[PBE] InCl, two-dimensional (2D) nanosheet: electron affinity = 2.5 eV
[PBEsol] chalcopyrite AgAlSe2 in I-42d, (110) surface, 10.4 Å film: electron affinity = 4.1 eV
[rSCAN] h-GaTe, two-dimensional (2D) nanosheet, 3L: electron affinity = 4.2 eV
[r²SCAN+rVV10] ferroelectric LiTaO3 in R3c, (11-20) surface, 7.8 Å film: electron affinity = 3.7 eV
[LDA] CaAl2PbSi in P3m1, trigonal, (11-20) face, 6.5 Å thick: electron affinity = 4.1 eV
[PBEsol] Sc2O3 in R-3c, (0001) surface, 4.7 Å film: electron affinity = 1.5 eV
[PBEsol] ordered W0.5Mo0.5Te0.5Se1.5, two-dimensional (2D) nanosheet: electron affinity = 3.6 eV
[PBE] LaAuO2 in R-3m, rhombohedral, (11-20) face, 7.8 Å thick: electron affinity = 1.9 eV
[LAK] monoclinic Ag2CO3, (001) face, 10.0 Å thick: electron affinity = 4.9 eV
[PBE] Ge4H, two-dimensional (2D) nanosheet, F-terminated in place of the outermost H: electron affinity = 6.9 eV
[PBE] tiemannite (HgSe), (110) face, 4.4 Å thick: electron affinity = 4.3 eV
[r²SCAN] MoWTe4, sheet: electron affinity = 3.8 eV
[LAK] Cd4HgS5 in I-4m2, (100) surface, 8.4 Å film: electron affinity = 4.4 eV
[PBE0@PBE] Ba2SnPbO6 in I4/m, tetragonal, (100) face, 8.9 Å thick: electron affinity = 5.1 eV
[PBE] InAl2P3, slab model of the (010) surface, slab thickness ca. 12 Å, Miller indices {110} in the underlying cubic lattice, As substitution at the outermost P positions: electron affinity = 4.3 eV
[PBE] ordered Ga0.5Al0.5As in Pmc2_1, orthorhombic, (010) face, 20.8 Å thick: electron affinity = 3.7 eV
[revPBE+D3] wurtzite ZnS in P6_3mc, hexagonal, (10-10) face, 9.7 Å thick: electron affinity = 3.2 eV; vs lab value: ZnS (cubic, F-43m): electron affinity = 3.9 eV (298 K)
[LDA] SnPtS2Se2 in C2/m, monoclinic, two-dimensional (2D) nanosheet, 3L: electron affinity = 5.2 eV
[HSE06@PBE] ordered ZnS0.5Te0.5 in R3m, rhombohedral, (11-20) face, 4.0 Å thick: electron affinity = 2.8 eV
[r²SCAN] ordered Ge0.25Si0.75 in Pmn2_1, orthorhombic, (100) face, slab thickness 3.9 Å, H-passivated: electron affinity = 2.5 eV
[PBEsol] SrLaGaO4 in I4mm, tetragonal, (100) face, 3.8 Å thick: electron affinity = 1.8 eV
[PBE] ordered In0.4Al0.6P in Imm2, orthorhombic, (100) face, 4.0 Å thick: electron affinity = 3.7 eV
[TPSS] ordered AlAs0.25Sb0.75 in Cm, monoclinic, (010) face, 10.7 Å thick: electron affinity = 4.4 eV
[PBEsol] SnGeSiN4 in P2_1/m, monoclinic, (010) face, 7.8 Å thick: electron affinity = 5.4 eV
[LAK] BaSnPCl in R3m, sheet, 1 layer (remark: doubtful): electron affinity = 3.4 eV
[PBEsol] stishovite (SiO2), (110) face, 11.9 Å thick: electron affinity = 4.0 eV; vs lab value: SiO2 (phase not stated): electron affinity = 0.9 eV
[HSE06] SnSSe in I4_1md, tetragonal, (110) face, 10.6 Å thick: electron affinity = 5.0 eV
[LDA] ordered Mg0.5Zn0.5H2O2, neutral Va_O (2-fold site) in a sheet, 20 atoms per supercell (remark: doubtful): electron affinity = 1.3 eV
[HSEsol] Cu2O in Pn-3m, (111) surface, 9.8 Å film: electron affinity = 3.9 eV; vs lab value: Cu2O (cuprite, Pn-3m): electron affinity = 3.1 eV (300 K, approximate value)
[LDA] PbBr2 in P6_3mc, hexagonal, two-dimensional (2D) nanosheet, 1L nanosheet: electron affinity = 4.5 eV
[HSE06] c-BAs, (110) face, 10.2 Å thick: electron affinity = 4.4 eV
[HSE06@PBE] NaBaBi in P-62m, hexagonal, (10-10) face, 14.8 Å thick: electron affinity = 2.2 eV